Simulation summary

Compound	Space group	System	Functional	Remark	Result
ordered Hf0.5Zr0.5O2	Pc, monoclinic	C at the O position, on the O sublattice with 2 Hf and 2 Zr neighbours, average bond length 2.19 Å, total magnetization 1 μB for q = +5 and 0 μB for q = +4	r2SCAN + one-dimensional multiphonon theory with HSE06 coupling	it has rearranged away from the named sites; one charge is never the lowest (negative U); an unsure charge correction; a lower structure may be missing; other routes probably dominate; such values missed their lab check badly, and real capture can be far faster	direct multiphonon electron capture cross-section at 300 K, charge state +5 8.4e-22 cm²
dissociation of adsorbed OH into adsorbed H and O on Hf/N-terminated HfN(100)	-	-	harmonic transition-state theory on rev-vdW-DF2	this method missed its lab check on barriers; the barrier may be too low, as DFT didn't follow the whole path	log10 kf(200 °C) in s⁻¹ -3.1; log10 kf(300 °C) in s⁻¹ -0.6; log10 kf(400 °C) in s⁻¹ 1.2; log10 of the backward rate constant in site⁻¹ s⁻¹ at 300 °C and unit coverages 1.0
amorphous In-Ga-Zn oxide (In:Ga:Zn = 2:3:1)	-	Ga atom (bonded to 4 O; 2.50 Å from the defect) at an O vacancy holding two H (charge +2; as one H on metal and a hydroxyl; the missing O was bonded to 1 In and 2 Ga; nearest metals Ga at 1.8 Å, In at 2.2 Å, Ga at 2.5 Å, Ga at 3.4 Å and Ga at 3.8 Å)	r2SCAN meta-GGA	not checked against measurements; a learned potential made the glass; without the cell's charged background, about 0.2 eV higher per unit of positive charge; with the core hole its sign may differ	Ga 1s BE shift (initial state only) vs. mean Ga BE of the defect-free film 0.00 eV; Ga 1s binding energy shift in the initial-state approximation, relative to the same atom without the defect 0.22 eV
rhombohedral YOF	-	Au at the Y position	r2SCAN with HSE06 band edges	a further charge may be stable	highest stable charge state 0.00 e; minimum stable charge q_min -4 e
TiSi	Pnma, orthorhombic	lattice constants b < c < a	r2SCAN meta-GGA	-	lattice parameter along the a axis 6.507 Å; c lattice constant 4.990 Å
β-Ga2O3	C2/m, monoclinic	defect pair of Ca at the Ga position and Zr at the Ga position, lowest-energy structure taken separately for each charge	HSE06 hybrid DFT	not checked against measurements	charge-state transition level (+1/0) referenced to the VBM 0.50 eV; shift per unit pressure of the (+1/0) defect level measured from the valence band edge, ET − EV -5 meV/GPa; pressure derivative of the (+1/0) level depth below the conduction-band minimum 51 meV/GPa
Ga-Zn-O in the amorphous phase (Ga:Zn at. ratio 2:1)	-	O atom (bonded to 2 Ga and 2 Zn; 3.98 Å from the defect) at an O vacancy (charge +2; the missing O was bonded to 2 Ga and 1 Zn; nearest metals Ga at 2.1 Å, Zn at 2.1 Å, Ga at 2.5 Å, Zn at 2.8 Å and Ga at 3.1 Å)	LAK on r2SCAN geometries	such values missed their lab check; a learned potential made the glass; includes a lasting rearrangement of the glass	¹⁷O quadrupole coupling constant (C_Q) 2.06 MHz
Ga-Zn-O in the amorphous phase (Ga:Zn at. ratio 1:2)	-	O atom (of a hydroxyl; neighbours Zn at 1.97 Å (which has 4 O), Zn at 2.01 Å (5 O), Zn at 2.05 Å (4 O); H at 0.980 Å; 0.98 Å from the defect) at interstitial H (charge +1; as a hydroxyl; nearest metals Zn at 2.3 Å, Zn at 2.4 Å, Ga at 2.5 Å, Zn at 2.5 Å and Zn at 2.6 Å)	r2SCAN with a full core hole	such values missed their lab check; a learned potential made the glass	O K-edge onset energy relative to that of the same atom in the defect-free cell 2.51 eV; O K-edge NEXAFS centroid shift referenced to the same atom without the defect 1.00 eV
crystalline silicon (Fd-3m) doped to 1.5×10²¹ cm⁻³ with substitutional titanium (3.12 atomic percent)	-	neutral dopants in a periodic supercell, undoped r2SCAN lattice parameters, without SOC	r2SCAN meta-GGA	not checked against measurements	dopant-induced VB edge shift (host-core reference) -0.202 eV; fraction of spectral weight preserved at the valence band edge 81 %; Ti contribution to the valence band maximum 24 %; ΔE_CBM (doped minus undoped, host cores aligned) -0.196 eV; retained spectral weight at the conduction band minimum (CBM) 52 %; CBM weight on Ti 56 %
bare In0.5Ga0.5As(110)	-	Cl atom (bonded to Mo) of intact adsorbed MoO2Cl2, coverage 0.69 per nm²	PBEsol ΔSCF on r2SCAN+rVV10 geometries	not checked against measurements; the alloy is an ordered stand-in; less sure, as electrons probably drifted into a level that the hole pulls down	ΔBE(Cl 2p3/2) vs. Cl bonded to Mo in MoO2Cl2(g) -3.09 eV
a single W adatom on Ta(110) with Au in a quarter of its top layer	-	-	r2SCAN+rVV10	the added element's arrangement is assumed	adatom–surface-atom exchange energy -2.076 eV
single H₂O (molecular or dissociated into 2 OH) in a-GaZnO (Ga:Zn = 1:1)	-	at a site beside a void where it rests at charge 0 as two hydroxyls, with O bonded to Ga at 1.92 Å, Zn at 2.12 Å, and O bonded to Zn at 2.07 Å, Zn at 2.13 Å, Zn at 2.20 Å	HSE06 hybrid DFT	a learned potential made the glass; not checked against measurements, and a related check on crystals missed; one site in one model; includes a lasting rearrangement of the glass	energy of two hydroxyls relative to the intact molecule -0.74 eV
TiN	Fm-3m, cubic	interstitial C, kick-out geometry (lowest energy), C in the N site with the ejected N nearby, 1 N neighbours of C, host N moved off lattice positions	r2SCAN meta-GGA	-	Bader charge on C -0.81 e; QTAIM atomic basin volume of C 9.6 Å3
wurtzite AlN	P63mc	interstitial N, charge -3, Cs symmetry, local vibrational mode: the only one found about its light atoms, mainly a stretch of Al-N	r2SCAN meta-GGA	-	fractional contribution of the defect's nitrogen atom to the kinetic energy of the mode 0.29; fraction of the mode's kinetic energy on a nearby N atom (largest contribution among 3 such atoms) 0.27; modal KE fraction (nearby N, 2nd highest value of 3) 0.21; fraction of the mode's kinetic energy on one Al atom 1.78 Å from the defect N atom 0.06; normalised kinetic energy distribution (KED) weight of the N atom contributing 3rd most to the mode out of 3 nearby 0.04; angle of the mode eigenvector to the crystallographic c axis at the defect's nitrogen atom 45 °
a-SiO2 (free OH areal density 1.4 nm⁻²)	-	one impact of a neutral 25 eV O atom, incident along the normal, aimed at a point 0.1 Å from the highest Si atom, on a line that passes 1.28 Å from O at the top and 1.96 Å from H 0.1 Å above the top, slab at 0 K	r2SCAN molecular dynamics	not checked against measurements; one trajectory, not a mean; a learned potential made the glass	N_broken, slab bonds still broken between remaining atoms after relaxing 0.00; newly formed bond count in the slab among the atoms that remain, after relaxation 0.00
Ir(111) covered by a quarter monolayer of fcc-hollow O in a (2×2) structure	-	band of the bend of CH bonded to two C and Ir (the 6th highest in wavenumber of 6 such; 3 modes per cell) at the reacting site after the step RuCp2 → Ru(C5H5)* + C5H5*, 1.0 nm² surface cell	r2SCAN+rVV10	the product may have lower forms	weight of the assigned motion in the band 77 %
a-InGaZnO (In:Ga:Zn = 3:1:1)	-	O atom (bonded to 1 In and 2 Ga; 2.83 Å from the defect) at an O vacancy holding one H (charge -1; as H on metal; the missing O was bonded to 3 In and 1 Zn; nearest metals In at 2.0 Å, Zn at 2.2 Å, In at 2.3 Å, In at 2.3 Å and Ga at 3.0 Å)	LAK on r2SCAN geometries	such values missed their lab check; a learned potential made the glass; it may ionize in a larger cell; metals trap two of the electrons, and in HSE06 such forms are almost never as stable as charge +1; includes a lasting rearrangement of the glass	¹⁷O quadrupole coupling constant (C_Q) 4.23 MHz
adsorbate-free β-Si3N4(10-10)	-	surface N atom (bonded to 3 Si, and to B of the adsorbate; 0.4 Å above the adsorbate-free surface's top heavy atom) beside intact adsorbed BCl3, surface coverage 0.76 nm⁻²	r2SCAN on r2SCAN+rVV10 geometries	at best metastable, as a reacted form is lower; a bond of the surface opens	ground-state q_Bader(N) -2.29 e; net Bader charge of the core-ionized nitrogen atom, core-hole charge included -1.74 e
perovskite BaTiO3 with 3 Nd for Ba and 3 Al for Ti in 8 formula units	-	one quasi-random cell, stress-free, space group P1, pseudocubic axes a ≤ b ≤ c, single domain at 0 K and fixed strain	DFT (PBEsol)	the same calculation in r2SCAN+rVV10 missed its lab check; the cell is polar, so this may be a frozen ferroelectric's response	b-axis large-signal dielectric constant κ for a ±1 MV/cm field swing 131; change in b-axis polarization from 0 to 1 MV/cm, for the stiffer sign of the field 11.25 μC/cm²; volumetric capacitive energy density at 1 MV cm⁻¹ along b, for the field sign giving the smaller induced polarization 4.08 J/cm³; b-axis polarisation at 1 MV/cm relative to zero field (softer sense) 11.70 μC/cm²; energy storage density at 1 MV/cm along b, in the softer direction 4.43 J/cm³
amorphous phase of ZrO2	-	reaction Zr-O + H2S → Zr-SH + H-O of one molecule with one Zr-O bond, attack on Zr bonded to 7 O, cleaving one typical 2.18 Å bond to O that links 3 Zr, at 102° and 103° to that bond	PBE0-D3(BJ) on r2SCAN+rVV10 geometries	a learned potential made the glass	calculated HOMO–LUMO gap at Γ of the initial molecule-free cell 5.95 eV; calculated zone-centre energy gap of the cell before the neighbouring molecule reacts 5.58 eV
cubic Sc2O3	Ia-3, cubic	defect pair of Al at the Sc position and F at the O position, lowest-energy structure taken separately for each charge	HSE06 hybrid DFT	the supercell may bias an open shell's anisotropy; a charge isn't stable at this strain; not checked against measurements	defect level (0/-1) above Ev with +2% biaxial strain in the (001) plane, in the energetically preferred orientation 5.219 eV
planar-constrained layered hexagonal phase of Al0.75Sc0.25N with 4.17% of the cations replaced by Ca and 4.17% of the anions by O	-	zero external stress, random alloy modelled by one Al34Sc12Ca2N46O2 SQS	DFT-LDA	not checked against measurements	energy relative to the wurtzite phase 79.3 meV per formula unit
O(2×1)/W(110) with threefold-hollow adsorption at θ_O = 0.5	-	surface O atom (bonded to 3 W, and to Mo of the adsorbate; 0.1 Å above the adsorbate-free surface's top heavy atom) beside the adsorbed product of the step MoO2Cl2 → MoO2Cl* + Cl*, surface coverage 0.88 nm⁻²	PBEsol ΔSCF on r2SCAN+rVV10 geometries	its lab check passed, but had no case like this; the product may have lower forms	O 1s BE (vs. EF, one-point calibration to experiment) 531.27 eV
bare Ru(0001) substrate	-	ordered monolayer of the thiol C18H38S (R-SH → RS* + ½ H2, R = octadecyl), 5.29 molecules per square nanometre, with 1 in the computational cell	rev-vdW-DF2	this kind of calculation missed its lab check; such tilts were far too large	tail tilt angle θ from the surface normal 2 °
gaseous PtCl2(PMe3)⁺	-	doublet, cation of: dichloro(trimethylphosphine)platinum	ωB97X-D3(BJ)	-	center-to-ligand d_min(Pt–Cl) 2.185 Å; largest Pt–Cl separation between centre and ligand 2.196 Å; platinum–phosphorus distance 2.220 Å; Cl–Pt–Cl interatomic angle 171 °; Cl-Pt-P bond angle (min.) 91 °; largest Cl–Pt–P bond angle 98 °
B4 ZnO	-	defect pair of Al at the Zn position and Cu at the Zn position, charge +1, spin 1/2, about Cs symmetry, nucleus: Cu with 4 O at 1.92 to 2.18 Å, part of the defect and with the most spin	r2SCAN on HSE06 geometries	not checked against measurements	⁶³Cu quadrupole coupling constant CQ 102 MHz
the reaction MoOBr* → MoBr* + O* on Mo/Si-terminated tetragonal MoSi2(110)	-	-	harmonic transition-state theory on optB88-vdW//rev-vdW-DF2	the same calculation in rev-vdW-DF2 missed its lab check on barriers; the saddle has no imaginary mode on a rigid slab	log10 kf(200 °C) in s⁻¹ 0.2; log10 kf(300 °C) in s⁻¹ 2.4; log10 kf(400 °C) in s⁻¹ 3.9; log10 of the backward rate constant in site⁻¹ s⁻¹ at 300 °C and unit coverages 8.5
(001)-oriented ferroelectric BaTiO3 film (P4mm) sandwiched between short-circuited VN(001) electrodes	-	16 cation planes thick, ending in TiO2 below and BaO above, rock-salt VN strained to fit the film, abrupt single-domain model, polarized toward the top interface, planes counted from the interface that the polarization points away from	r2SCAN+rVV10	not checked against measurements	layer-projected DOS at the Fermi energy, cation layer 13 0.063 per eV per cation; layer-projected DOS at the Fermi energy, cation layer 14 0.00086 per eV per cation; layer-projected DOS at the Fermi energy, cation layer 15 0.065 per eV per cation; layer-projected DOS at the Fermi energy, cation layer 16 0.023 per eV per cation
Al	Fm-3m	randomly placed I atoms on Al sites, 2.9 per 100 lattice sites	DFT (PBEsol)	many defects may have changed form on relaxing; a cell changed shape, which a film might not allow	crystallographic density Dx 2.93 g/cm³; volume change relative to the perfect crystal with the same number of lattice sites (uncertainty at least 0.5 percentage points) 4.3 %
Si(110), with one H on each top Si atom	-	etch step (*Si)(*SiH)2SiBr + H2O(g) → (*Si)(*SiH)SiBr(OH) + *SiH2 (H2O breaking the Si-Si chain bond), 1.25 nm² cell	RPBE//r2SCAN+rVV10	r2SCAN+rVV10 missed its lab check on barriers	activation barrier relative to the adsorbed reactants 2.64 eV; ETS (relative to separated reactants) 2.64 eV; back-reaction barrier 1.37 eV
post-reaction complex of the gas-phase protolysis Ta(CH3O)4(OH) + H2O → Ta(CH3O)3(OH)2 + CH3OH	-	singlet state	ωB97X-D3(BJ)	-	distance between the H and O atoms that become bonded in the reaction 0.97 Å; Mayer bond order of the H–O bond formed in the reaction 0.91
gas-phase reaction AuMe3(CNMe) → AuMe3 + CNMe	-	CNMe: methyl isocyanide	ωB97M-V//PBE0-D3(BJ)	this method missed its lab check	Gibbs free energy change of the reaction at 500 K and 1 bar 53 kJ mol⁻¹; Gibbs free energy change of the reaction at 700 K and 1 bar 21 kJ mol⁻¹